Computed values

According to r2SCAN, IrZr₂Ge (space group P2₁/m, #11) has a computed band gap with spin-orbit coupling of 0.00 eV.
At the r2SCAN level, Pt₂Y₇Se₂ (space group Imm2, #44) shows a computed band gap with spin-orbit coupling of 0.00 eV.
According to r2SCAN, Au₄Cu₃Mn₂ (space group C2/m, #12) has a computed band gap with spin-orbit coupling of 0.00 eV.
According to r2SCAN, La2Ni4Sn3Sb (space group P-4m2) has a computed band gap with spin-orbit coupling of 0.00 eV.